Simulation summary

monoclinic hafnium oxide in P2<sub>1</sub>/c, Mg-on-Hf substitution neighboring a Mg-on-Hf substitution / r²SCAN (remark: Mg_Hf–Mg_Hf(-4) may not be converged) / binding energy (positive if they attract) (Mg_Hf(-2) + Mg_Hf(-2) → Mg_Hf–Mg_Hf(-4)): -0.69 eV